First-principles data

r2SCAN run on orthorhombic TiSnBa2O6 (Amm2), neutral Ti_Ba defect, calculated in a cell of 30 atoms (remark: doubtful: the moment doesn't fit the electron count, so bands are partly filled on this k-mesh) finished: net spin moment of the cell = 1.669 μB, largest spin moment on one atom = 0.683 μB
PBE run on Hf3ZrO8 (P1), P substituting for O (site 8 of 8), 1 in 16 finished: net spin moment of the cell = 1 μB, largest spin moment on one atom = 0.357 μB
HSEsol run on rhombohedral ZnMnTe2 (R3m), neutral Te_Mn defect, calculated in a cell of 28 atoms (remark: not the ground state; doubtful: the run may have ended in a false, metastable or unconverged electronic or spin state) finished: net spin moment of the cell = 28 μB
PBEsol run on SrBiO2Cl (Cmcm), Se substituting for Cl, 25% Se finished: net spin moment of the cell = 1 μB, largest spin moment on one atom = 0.358 μB